Calculated properties

Al(CH3)2Cl on aluminum-terminated γ-TiAl(110) with a pre-existing iodine coverage of 6.6 atoms per nm², 1.37 nm² cell
functional: rev-vdW-DF2
remark: this method missed its lab check on clean surfaces; the surface itself rearranges; the layer rearranges into a higher form than its reference, and a lower one may exist; an adsorbed state may be short-lived; may include a further rebuilding of the surface; it binds differently on the clean surface
adsorption energy difference from the bare surface (positive if weaker): 0.43 eV

MoCl5 on Si/Mo(321) at an Si precoverage of 5.4 atoms/nm², 1.11 nm² cell
functional: r2SCAN+rVV10//rev-vdW-DF2
remark: the same calculation in rev-vdW-DF2 missed its lab check on clean surfaces; an adsorbed state may be short-lived; it may split as it lands; the clean surface was searched harder than the layer
adsorption energy difference from the bare surface (positive if weaker): 3.10 eV

Cu(acac)2 adsorbed on Al-terminated θ-CuAl2(001) precovered with 15.9 Al per nm², 1.83 nm² cell, acac: acetylacetonate
functional: r2SCAN+rVV10//rev-vdW-DF2
remark: the same calculation in rev-vdW-DF2 missed its lab check on clean surfaces; a bond is so stretched that an adsorbate may be little more than its pieces; an adsorbed state may be short-lived; it may split as it lands; the surface itself rearranges; the clean surface was searched harder than the layer
adsorption energy difference from the bare surface (positive if weaker): 0.35 eV

adsorbed SiH3Cl on the Si-terminated tetragonal-phase MoSi2(112) slab with a preadsorbed C6H6 coverage of 1.8 nm⁻², 1.65 nm² cell
functional: RPBE//rev-vdW-DF2
remark: the same calculation in rev-vdW-DF2 missed its lab check on clean surfaces; the clean surface's cell may differ in width
adsorption energy difference from the bare surface (positive if weaker): 0.06 eV